Calculated properties

Crystal	System	Functional	Remark	Result
amorphous InGaZnO4 of low density (5.24 g/cm³)	O atom (bonded to 2 Ga and 2 Zn at 1.85 to 2.13 Å), defect-free, quenched sample 4	LAK on r2SCAN geometries	such values missed their lab check; a learned potential made the glass	electric quadrupole coupling constant C_Q of the O-17 nucleus 3.01 MHz
amorphous In-Ga-Zn oxide (In:Ga:Zn = 2:1:1)	O atom (bonded to 2 In and 1 Ga at 1.80 to 2.19 Å), defect-free, quenched sample 1	r²SCAN	such values missed their lab check; a learned potential made the glass	electric quadrupole coupling constant C_Q of the O-17 nucleus 5.45 MHz; η (EFG) 0.61
amorphous In-Ga-Zn-O (In:Ga:Zn = 1:3:2)	O atom (bonded to 2 Ga and 1 Zn at 1.83 to 1.98 Å), quenched sample no. 5, free of defects	r2SCAN with semicore states	such values missed their lab check; a learned potential made the glass	electric quadrupole coupling constant C_Q of the O-17 nucleus 5.18 MHz
amorphous In-Ga-Zn oxide (In:Ga:Zn = 10:1:1)	O atom (bonded to 2 In and 1 Ga at 1.89 to 2.12 Å), defect-free, quenched sample 3	HSE06 on r2SCAN geometries	such values missed their lab check; a learned potential made the glass	electric quadrupole coupling constant C_Q of the O-17 nucleus 4.58 MHz
amorphous oxide of In and Zn in the atomic ratio 1:3	O atom (bonded to 1 In and 2 Zn; to 1 In and 3 Zn without the defect; 3.06 Å from the defect) at an O vacancy holding two H (charge +2; as one H on metal and a hydroxyl; the missing O was bonded to 3 In and 1 Zn; nearest metals Zn at 2.1 Å, In at 2.1 Å, In at 2.2 Å, In at 2.7 Å and Zn at 2.8 Å)	HSE06 on r2SCAN geometries	such values missed their lab check; a learned potential made the glass	electric quadrupole coupling constant C_Q of the O-17 nucleus 4.72 MHz
amorphous In-Ga-Zn oxide (In:Ga:Zn = 1:1:2)	O atom (bonded to 1 In and 2 Ga; 3.05 Å from the defect) at an O vacancy holding two H (charge +2; as one H on metal and a hydroxyl; the missing O was bonded to 1 In, 1 Ga and 2 Zn; nearest metals In at 2.0 Å, Zn at 2.2 Å, Zn at 2.4 Å, Ga at 2.6 Å and Zn at 3.5 Å)	LAK on r2SCAN geometries	such values missed their lab check; a learned potential made the glass; includes a lasting rearrangement of the glass	electric quadrupole coupling constant C_Q of the O-17 nucleus 5.31 MHz
amorphous In-Ga-Zn-O (In:Ga:Zn = 4:1:1)	O atom (bonded to 2 In and 2 Zn; 3.45 Å from the defect) at interstitial H (charge +1; as a hydroxyl; nearest metals In at 2.6 Å, Zn at 2.6 Å, In at 2.7 Å, In at 2.8 Å and Ga at 3.2 Å)	HSE06 on r2SCAN geometries	such values missed their lab check; a learned potential made the glass	electric quadrupole coupling constant C_Q of the O-17 nucleus 2.09 MHz
amorphous In-Ga-Zn oxide (In:Ga:Zn = 2:2:1)	O atom (bonded to 1 In, 1 Ga and 1 Zn at 1.84 to 2.09 Å), defect-free, quenched sample 5	r²SCAN	such values missed their lab check; a learned potential made the glass	electric quadrupole coupling constant C_Q of the O-17 nucleus 4.70 MHz; η (EFG) 0.44